Computed values

Formula	Functional	Remark	Work of adhesion W_adh for rigid separation [J/m2]	Interlayer distance [Å]	Work function Φ of the contact [eV]	Vacuum level shift on adding the 2D layer [eV]
ML SnSe2 supported on Ru (10-11)	r2SCAN+rVV10	the sheet didn't stay whole	5.804	1.653	5.006	0.373
ML arsenene supported on ZrC (100)	r2SCAN+rVV10	-	0.565	3.052	4.036	0.184
ML arsenene supported on Os (0001)	r2SCAN+rVV10	-	1.993	2.319	5.466	-0.842
ML WS2 supported on Cd (0001)	r2SCAN+rVV10	-	0.451	3.223	3.825	0.336